Relaxed structures from a DFT study of the reaction Cl(g) + H* → HCl(g) (abstraction by a radical) at a surface C atom on H-covered diamond(111)

They can include metastable forms and reference structures, such as a clean host or a free molecule. Learned potentials proposed many of the starting structures, and made any amorphous part.

A slab (C96ClH32, net moment 0.7 μB), relaxed in r2SCAN+rVV10 with the first 48 atoms held:
129
Lattice="10.0618 0 0 -5.0309 8.7138 0 0 0 22.5" pbc="T T F"
H 1.258 0.726 6
H 3.773 0.726 6
H 6.289 0.726 6
H 8.804 0.726 6
H 0 2.905 6
H 2.515 2.905 6
H 5.031 2.905 6
H 7.546 2.905 6
H -1.258 5.083 6
H 1.258 5.083 6
H 3.773 5.083 6
H 6.289 5.083 6
H -2.515 7.261 6
H 0 7.261 6
H 2.515 7.261 6
H 5.031 7.261 6
C 1.258 0.726 7.08
C 3.773 0.726 7.08
C 6.289 0.726 7.08
C 8.804 0.726 7.08
C 0 2.905 7.08
C 2.515 2.905 7.08
C 5.031 2.905 7.08
C 7.546 2.905 7.08
C -1.258 5.083 7.08
C 1.258 5.083 7.08
C 3.773 5.083 7.08
C 6.289 5.083 7.08
C -2.515 7.261 7.08
C 0 7.261 7.08
C 2.515 7.261 7.08
C 5.031 7.261 7.08
C 0 0 7.593
C 2.515 0 7.593
C 5.031 0 7.593
C 7.546 0 7.593
C -1.258 2.179 7.593
C 1.258 2.179 7.593
C 3.773 2.179 7.593
C 6.289 2.179 7.593
C -2.515 4.357 7.593
C 0 4.357 7.593
C 2.515 4.357 7.593
C 5.031 4.357 7.593
C -3.773 6.535 7.593
C -1.258 6.535 7.593
C 1.258 6.535 7.593
C 3.773 6.535 7.593
C 5.032 -0.001 9.132
C -1.256 2.177 9.132
C 1.26 2.177 9.131
C 3.775 2.177 9.131
C 6.29 2.177 9.133
C -2.514 4.356 9.132
C 0.002 4.356 9.132
C 2.517 4.356 9.132
C 5.033 4.356 9.132
C -3.772 6.534 9.132
C -1.256 6.535 9.133
C 1.259 6.534 9.133
C 3.775 6.534 9.133
C -5.029 8.713 9.132
C -2.514 8.713 9.131
C 2.517 8.713 9.133
C -0.004 1.454 9.649
C 2.512 1.454 9.648
C 1.254 3.633 9.649
C 3.77 3.633 9.649
C 5.027 5.811 9.65
C -3.777 7.989 9.649
C 1.254 7.99 9.65
C 5.027 1.454 9.65
C 7.543 1.454 9.65
C -1.261 3.633 9.65
C 6.285 3.633 9.65
C -2.519 5.811 9.65
C -0.003 5.811 9.65
C 2.512 5.811 9.65
C -1.261 7.99 9.65
C 3.77 7.99 9.65
C 0.002 1.453 11.191
C 2.513 1.453 11.189
C 5.028 1.453 11.195
C 7.546 1.453 11.195
C -1.256 3.63 11.194
C 1.258 3.629 11.191
C 3.771 3.63 11.191
C 6.287 3.631 11.194
C -2.516 5.81 11.194
C 0 5.809 11.194
C 2.514 5.809 11.194
C 5.029 5.81 11.194
C -3.774 7.99 11.191
C -1.26 7.99 11.194
C 1.256 7.988 11.194
C 3.773 7.989 11.194
C 1.253 0.729 11.682
C 3.765 0.731 11.687
C 6.283 0.73 11.685
C 8.802 0.731 11.687
C -0.003 2.906 11.687
C 2.51 2.907 11.683
C 5.024 2.907 11.685
C 7.542 2.908 11.685
C -1.262 5.085 11.685
C 1.253 5.083 11.686
C 3.768 5.084 11.685
C 6.284 5.086 11.685
C -2.521 7.266 11.685
C -0.006 7.264 11.685
C 2.511 7.264 11.685
C 5.027 7.265 11.685
H 1.259 0.747 12.784
H 3.75 0.739 12.788
H 6.283 0.73 12.786
H 8.814 0.735 12.787
H 0.016 2.895 12.787
H 2.498 2.892 12.784
H 5.017 2.906 12.786
H 7.545 2.907 12.787
H -1.26 5.082 12.786
H 1.255 5.072 12.787
H 3.765 5.079 12.786
H 6.285 5.086 12.786
H -2.524 7.272 12.786
H -0.006 7.264 12.787
H 2.511 7.264 12.787
H 5.031 7.271 12.786
Cl 1.562 1.967 14.819

A slab (C96ClH32, net moment 0.7 μB), relaxed in r2SCAN+rVV10 with the first 48 atoms held:
129
Lattice="10.0618 0 0 -5.0309 8.7138 0 0 0 22.5" pbc="T T F"
H 1.258 0.726 6
H 3.773 0.726 6
H 6.289 0.726 6
H 8.804 0.726 6
H 0 2.905 6
H 2.515 2.905 6
H 5.031 2.905 6
H 7.546 2.905 6
H -1.258 5.083 6
H 1.258 5.083 6
H 3.773 5.083 6
H 6.289 5.083 6
H -2.515 7.261 6
H 0 7.261 6
H 2.515 7.261 6
H 5.031 7.261 6
C 1.258 0.726 7.08
C 3.773 0.726 7.08
C 6.289 0.726 7.08
C 8.804 0.726 7.08
C 0 2.905 7.08
C 2.515 2.905 7.08
C 5.031 2.905 7.08
C 7.546 2.905 7.08
C -1.258 5.083 7.08
C 1.258 5.083 7.08
C 3.773 5.083 7.08
C 6.289 5.083 7.08
C -2.515 7.261 7.08
C 0 7.261 7.08
C 2.515 7.261 7.08
C 5.031 7.261 7.08
C 0 0 7.593
C 2.515 0 7.593
C 5.031 0 7.593
C 7.546 0 7.593
C -1.258 2.179 7.593
C 1.258 2.179 7.593
C 3.773 2.179 7.593
C 6.289 2.179 7.593
C -2.515 4.357 7.593
C 0 4.357 7.593
C 2.515 4.357 7.593
C 5.031 4.357 7.593
C -3.773 6.535 7.593
C -1.258 6.535 7.593
C 1.258 6.535 7.593
C 3.773 6.535 7.593
C -1.256 2.177 9.132
C 1.26 2.177 9.131
C 3.775 2.177 9.131
C 6.29 2.177 9.131
C -2.514 4.356 9.132
C 0.002 4.356 9.132
C 2.517 4.356 9.131
C 5.033 4.356 9.131
C -3.772 6.534 9.132
C -1.256 6.534 9.132
C 1.26 6.534 9.132
C 3.775 6.534 9.132
C -5.029 8.713 9.132
C -2.514 8.713 9.132
C 0.002 8.713 9.132
C 2.517 8.713 9.132
C -0.003 1.454 9.65
C 2.512 1.454 9.648
C 5.027 1.454 9.648
C 1.254 3.633 9.648
C 3.77 3.633 9.648
C 6.286 3.633 9.649
C -0.003 5.811 9.65
C 2.512 5.811 9.65
C -1.261 7.99 9.65
C 3.77 7.99 9.65
C 7.543 1.454 9.65
C -1.261 3.633 9.65
C -2.519 5.811 9.65
C 5.027 5.811 9.65
C -3.776 7.99 9.65
C 1.254 7.99 9.65
C 0 1.453 11.194
C 2.516 1.454 11.19
C 5.029 1.454 11.19
C 7.544 1.453 11.194
C -1.259 3.631 11.195
C 1.259 3.63 11.191
C 3.773 3.629 11.189
C 6.286 3.63 11.191
C -2.517 5.81 11.194
C 0 5.81 11.194
C 2.515 5.808 11.194
C 5.029 5.808 11.194
C -3.774 7.989 11.194
C -1.259 7.991 11.193
C 1.256 7.989 11.194
C 3.772 7.988 11.194
C 1.255 0.731 11.686
C 3.768 0.731 11.686
C 6.281 0.731 11.686
C 8.799 0.73 11.685
C -0.003 2.908 11.686
C 2.511 2.908 11.683
C 5.025 2.908 11.682
C 7.54 2.908 11.686
C -1.263 5.086 11.685
C 1.254 5.084 11.685
C 3.768 5.083 11.687
C 6.283 5.084 11.685
C -2.52 7.265 11.685
C -0.005 7.265 11.685
C 2.51 7.264 11.685
C 5.026 7.264 11.685
H 1.266 0.737 12.787
H 6.271 0.737 12.787
H 8.8 0.729 12.786
H 3.769 0.752 12.787
H 0.007 2.906 12.787
H 2.53 2.901 12.784
H 5.008 2.901 12.784
H 7.531 2.907 12.787
H -1.262 5.086 12.786
H 1.259 5.078 12.786
H 3.769 5.066 12.787
H 6.279 5.078 12.786
H -2.518 7.268 12.786
H -0.006 7.268 12.786
H 2.511 7.263 12.786
H 5.027 7.263 12.786
Cl 3.775 2.43 14.815
